Calculated properties

Formula & Space group & System & Functional & Result \\
\hline
MoSiAs & P4/nmm & - & r2SCAN & density of states N(E) averaged over approximately E$_{F}$ ± 0.2 eV 0.537 states/eV per atom \\
TiNb$_{3}$Co$_{4}$ intermetallic & P4/mmm & +2% biaxial strain parallel to (001) & PBE & density of states N(E) averaged over approximately E$_{F}$ ± 0.2 eV 1.074 states/eV per atom; near-E$_{F}$ spin polarization 21.00 %; largest on-site spin moment 1.275 μ_B; energy difference ΔE with respect to the unstrained lattice 8.217 meV per atom; half-trace of the in-plane stress tensor (compression negative) 4.006 GPa \\
Pt2GeSi & Pmc21 & +2% biaxial strain in the (001) plane, other dimensions held & PBE & density of states N(E) averaged over approximately E$_{F}$ ± 0.2 eV 0.276 states/eV per atom; energy difference ΔE with respect to the unstrained lattice 12.69 meV per atom; half-trace of the in-plane stress tensor (compression negative) 6.017 GPa \\
rock-salt HfN & Fm$\bar{3}$m & - & PBEsol & density of states N(E) averaged over approximately E$_{F}$ ± 0.2 eV 0.309 states/eV per atom; average v$_{F}$ 10.81 10⁵ m/s \\
CuIn & R-3m & at 5 GPa & PBEsol & density of states N(E) averaged over approximately E$_{F}$ ± 0.2 eV 0.344 states/eV per atom; average v$_{F}$ 11.92 10⁵ m/s \\
barium lead phosphide (BaPbP) & P$\bar{6}$m2 & same cell size and shape as SrPbP & PBE & density of states N(E) averaged over approximately E$_{F}$ ± 0.2 eV 0.369 states/eV per atom; average v$_{F}$ 5.978 10⁵ m/s \\
Li$_{2}$LaCd intermetallic & Fm$\bar{3}$m & same cell size and shape as Li$_{2}$LaIn & WC & density of states N(E) averaged over approximately E$_{F}$ ± 0.2 eV 1.148 states/eV per atom; average v$_{F}$ 2.631 10⁵ m/s \\
lithium iridium iron oxide (Li$_{2}$IrFeO$_{4}$) & R$\bar{3}$m & - & PBEsol & density of states N(E) averaged over approximately E$_{F}$ ± 0.2 eV 0.672 states/eV per atom; near-E$_{F}$ spin polarization -19.03 %; largest on-site spin moment 3.903 μ_B \\